r2SCAN+rVV10//rev-vdW-DF2 run on CHNH2(ads) → CNH2(ads) + H(ads) on Al-terminated Al3Ta(110) (remark: not checked against measurements) finished: ΔEr (each adsorbed species calculated separately) = 0.87 eV
rev-vdW-DF2 run on reaction SiF* → F* + Si* on Si-terminated Mo5Si3(110) (remark: not checked against measurements) finished: ΔEr (each adsorbed species calculated separately) = 0.50 eV
RPBE//rev-vdW-DF2 run on reaction AlH(dmap)* → AlH* + dmap* on Al/Ni-terminated NiAl(110), dmap: 1-dimethylamino-2-propoxide (remark: this method puts whole depositions too far uphill) finished: ΔEr (each adsorbed species calculated separately) = 1.15 eV
ωB97M-V//r2SCAN+rVV10 run on amorphous HfO2 with 6.7 OH/nm², reaction butanal → butanal* (bound by its C and its O), 1.19 nm² cell (remark: not checked against measurements; one patch of a glass that a learned potential made) finished: reaction energy to the adsorbed products, relative to the separated reactants = -0.93 eV
RPBE//r2SCAN+rVV10 run on bare molybdenum(110), reaction Zr(NMe2)4 → Zr(NMe2)3* + NMe2* (Zr(NMe2)4 = tetrakis(dimethylamido)zirconium), 1.12 nm² cell (remark: not checked against measurements) finished: reaction energy to the adsorbed products, relative to the separated reactants = -0.28 eV
RPBE//r2SCAN+rVV10 run on otherwise clean Si(001)-2×1, strained by −3.0% in its plane, reaction SiH2* → SiH* + H* (decomposition of an adsorbed fragment; the group's H moves to a surface Si atom that is bonded to its site) bridging neighbouring atoms of two dimers in one row (Si and Si), 2.22 nm² cell (remark: not checked against measurements; a state with two lone dangling bonds may have a lower, spin-polarized form; its electronic state is in doubt) finished: energy change of the reaction = 0.09 eV
rev-vdW-DF2 run on the reaction chain-C6* → CCCC* + C2* on Al/Rh-terminated RhAl(110), chain-C6: a chain of bare carbon atoms (remark: not checked against measurements) finished: ΔEr (each adsorbed species calculated separately) = 0.27 eV
rev-vdW-DF2//r2SCAN+rVV10 run on Si0.5Ge0.5(100)-(2×1), with one F on each dimer atom, etch step H(g) → H (on the site's own Si), with the surface's Ge-Si parted (the first reaction of H• near the Si-Ge dimer bond of (*Ge)2(*GeF)SiF), at a site where one Si atom starts bonded to F at 1.59, Ge at 2.38, Ge at 2.39, Ge at 2.46 Å, 1.22 nm² cell (remark: not checked against measurements; its electronic state is in doubt; one random arrangement of the alloy) finished: reaction energy from the separated reactants to the product = -1.52 eV
RPBE//rev-vdW-DF2 run on CH3CH2CHCH2* dissociation to CH3CHCHCH2* + H* at the (10-11) surface of ruthenium (remark: not checked against measurements) finished: ΔEr (each adsorbed species calculated separately) = -0.37 eV
optB88-vdW//rev-vdW-DF2 run on SiCl3I_ad → SiCl3_ad + I_ad on δ-Ni2Si (100) (Ni-terminated, axes b < a < c) (remark: not checked against measurements) finished: ΔEr (each adsorbed species calculated separately) = -1.58 eV
ωB97M-V//r2SCAN+rVV10 run on SiOCH model surface of methylated a-SiO2 (2.8 Si-CH3/nm², 1.4 OH/nm²), reaction toluidine → C7H8N* + H* (by N-H scission, opening one of the surface's Si-O bonds; toluidine = p-toluidine), 1.45 nm² cell (remark: not checked against measurements; one patch of a glass that a learned potential made; the slab may have a lower form) finished: reaction energy to the adsorbed products, relative to the separated reactants = 0.34 eV
rev-vdW-DF2//r2SCAN+rVV10 run on bare TiN(100), reaction [C6H5N]H* + MoF6 → [C6H5N]MoF5* + HF at a full inhibitor layer of aniline (bound by aniline → C6H6N* + ½ H2; 4.5 per nm²), 1.78 nm² cell (remark: not checked against measurements) finished: reaction energy to the adsorbed products, relative to the separated reactants = 0.44 eV, reaction energy between isolated reactants and isolated products = 0.04 eV
RPBE//rev-vdW-DF2 run on SiF4(ads) → SiF3(ads) + F(ads) on Si-terminated NbSi2(10-12) (remark: not checked against measurements) finished: ΔEr (each adsorbed species calculated separately) = 0.02 eV
RPBE//rev-vdW-DF2 run on surface step CH3CH2CHC(ads) → CH3CHCHC(ads) + H(ads) on CsCl-structured RuSi(110) with mixed Ru/Si termination (remark: not checked against measurements) finished: ΔEr (each adsorbed species calculated separately) = 0.49 eV
r2SCAN on r2SCAN+rVV10 geometries run on a-SiCN:H (39 at.% H, Si36N22C28H54), reaction Si-N + H2O → Si-OH + H-N of one molecule with one Si-N bond, at one 1.75 Å bond picked for a low transition state, with the attacked Si bonded to 1 H and 3 N, and the leaving N to 3 Si at angles of 113° and 122° to the bond (remark: the same calculation in r2SCAN+rVV10 missed its lab check on reaction energies; the glass is a bond-switching model) finished: reaction energy relative to the gas-phase molecule and the pristine glass (negative = exothermic) = -0.06 eV
RPBE//rev-vdW-DF2 run on reaction Ru(dmbd)(CO)2* → Ru(dmbd)(CO)* + CO* on Al-terminated RuAl(100), dmbd: 2,3-dimethylbutadiene (remark: this method puts whole depositions too far uphill) finished: ΔEr (each adsorbed species calculated separately) = -0.34 eV
r2SCAN on r2SCAN+rVV10 geometries run on borophosphosilicate glass with three B and two P to 14 Si (modelled as Si28B6P4O75), reaction P-O + NH3 → P-NH2 + H-O of one molecule with one P-O bond, mean over 3 typical bonds (remark: the same calculation in r2SCAN+rVV10 missed its lab check on reaction energies; the glass is a bond-switching model) finished: reaction energy relative to the gas-phase molecule and the pristine glass (negative = exothermic) = 0.26 eV
r2SCAN+rVV10//rev-vdW-DF2 run on dissociation of adsorbed CH into C and H adatoms on the Al-terminated Al3Ti(110) surface (remark: not checked against measurements) finished: ΔEr (each adsorbed species calculated separately) = 0.83 eV
rev-vdW-DF2 run on reaction Ta(N(CH3)2)4(NH2)* + H* → Ta(N(CH3)2)3(NH2)* + HN(CH3)2* on N-terminated ε-TaN(10-11) (remark: this method puts whole depositions too far uphill) finished: ΔEr (each adsorbed species calculated separately) = -1.45 eV
r2SCAN on r2SCAN+rVV10 geometries run on amorphous phase of Hf2Si2O5N2, reaction Hf-O + H2O → Hf-OH + H-O of one molecule with one Hf-O bond, at one 2.11 Å bond picked as typical, with the attacked Hf bonded to 4 O and 2 N, and the leaving O to 1 Si and 2 Hf at angles of 97° and 100° to the bond (remark: the same calculation in r2SCAN+rVV10 missed its lab check on reaction energies; a learned potential made the glass; other bonds change too; the search is unsure in glasses with a metal; the attacked bond doesn't fully break) finished: reaction energy relative to the gas-phase molecule and the pristine glass (negative = exothermic) = 0.20 eV
rev-vdW-DF2 run on conversion of surface-bound cyclo[CCCH2CH2CCH(O)CH2CH2] to cyclo[CCCH2CH2CH(O)CCHCH2] by O adatoms, with OH* as co-product, on Ir(211) (remark: not checked against measurements) finished: ΔEr (each adsorbed species calculated separately) = -0.31 eV
rev-vdW-DF2 run on the reaction CoH(PF3)2* → CoH(PF3)* + PF3* on Co/Si-terminated CoSi(100) (remark: this method puts whole depositions too far uphill) finished: ΔEr (each adsorbed species calculated separately) = -0.28 eV
optB88-vdW//rev-vdW-DF2 run on SiF3I* → SiF3* + I* on the Si-terminated (10-11) surface of hexagonal MoSi2 (remark: not checked against measurements; the surface itself rearranges) finished: ΔEr (each adsorbed species calculated separately) = -1.12 eV
r2SCAN+rVV10//rev-vdW-DF2 run on SiHF3(ads) → SiF3(ads) + H(ads) on Si-terminated NiSi2(111) (remark: not checked against measurements) finished: ΔEr (each adsorbed species calculated separately) = -0.80 eV
RPBE//rev-vdW-DF2 run on CH2N* dissociation to HCN* + H* at the (0001) surface of cobalt (remark: not checked against measurements) finished: ΔEr (each adsorbed species calculated separately) = -0.08 eV
RPBE//rev-vdW-DF2 run on decomposition of adsorbed SiHOH to adsorbed OH and adsorbed SiH on the W(110) surface (remark: not checked against measurements) finished: ΔEr (each adsorbed species calculated separately) = 0.05 eV
r2SCAN+rVV10//rev-vdW-DF2 run on dissociation of adsorbed SiCl3I into SiCl2I* and Cl* on Si-terminated t-WSi2(112) (tetragonal) (remark: not checked against measurements) finished: ΔEr (each adsorbed species calculated separately) = -1.70 eV
r2SCAN+rVV10//rev-vdW-DF2 run on dissociation of adsorbed CpH into adsorbed Cp and H on Al/Co-terminated CoAl(110) (remark: not checked against measurements; the slab's lower magnetic state isn't used) finished: ΔEr (each adsorbed species calculated separately) = -0.09 eV
rev-vdW-DF2 on r2SCAN+rVV10 geometries run on amorphous HfSiO4, reaction Si-O + H2 → Si-H + H-O of one molecule with one Si-O bond, mean over 3 typical bonds (remark: the same calculation in r2SCAN+rVV10 missed its lab check on reaction energies; a learned potential made the glass; the search is unsure in glasses with a metal; at some sites the attacked bond doesn't fully break) finished: reaction energy relative to the gas-phase molecule and the pristine glass (negative = exothermic) = 1.45 eV
rev-vdW-DF2//r2SCAN+rVV10 run on hydroxyl-covered α-Al2O3(0001) surface bearing 15.3 bridging OH groups nm⁻², reaction OH* + CF3COOH → O2CCF3* + H2O (surface group's replacement), 1.37 nm² cell (remark: not checked against measurements) finished: energy of the separated products relative to the separated reactants = -0.26 eV
r2SCAN on r2SCAN+rVV10 geometries run on a-SiCN:H (21 at.% H, Si46N32C26H28), reaction Si-C + NH3 → Si-NH2 + H-C of one molecule with one Si-C bond, at one 1.88 Å bond picked as typical, with the attacked Si bonded to 2 N and 2 C, and the leaving C to 1 H and 3 Si at angles of 109°, 114° and 116° to the bond (remark: the same calculation in r2SCAN+rVV10 missed its lab check on reaction energies; the glass is a bond-switching model; this glass's gap and easiest reactions may be those of defects) finished: reaction energy relative to the gas-phase molecule and the pristine glass (negative = exothermic) = 0.28 eV
r2SCAN+rVV10 run on amorphous phase of GeS2, reaction S-S + HF → S-F + H-S of one molecule with one S-S bond, at one 2.05 Å bond picked as typical, with the attacked S bonded to 1 S and 1 Ge, and the leaving S to 2 S at an angle of 107° to the bond (remark: this method missed its lab check on reaction energies; a learned potential made the glass) finished: reaction energy relative to the gas-phase molecule and the pristine glass (negative = exothermic) = 1.30 eV